First-principles data

Cu(111) (clean) vs. a-SiO2 (4.1 OH nm⁻²), initial uptake of tetraisopropoxohafnium after the inhibitor bis(dimethylamino)dimethylsilane (100 Pa; a full layer wherever it stays), 10 Pa precursor partial pressure by transition-state theory on optB88-vdW//r2SCAN+rVV10 (no better than guessing on published processes) (remark: r2SCAN+rVV10 missed its lab check on sticking probabilities; first steps on ideal surfaces, not a film's selectivity; one patch of a glass that a learned potential made; the limits are for a further step that takes 1 s or no time; the slab has a lower form; this approach missed its lab check on selectivity; uptake on Cu(111) may be too high; uptake on SiO2 may be too high) → lower limit of log_10[R_uptake(Cu(111))/R_uptake(SiO2)] at 250 °C 3.0, lower limit of log_10[R_uptake(Cu(111))/R_uptake(SiO2)] at 350 °C 2.6, upper bound of log_10(r_Cu(111)/r_SiO2), r = uptake rate, at 250 °C 4.0, upper bound of log_10(r_Cu(111)/r_SiO2), r = uptake rate, at 350 °C 4.7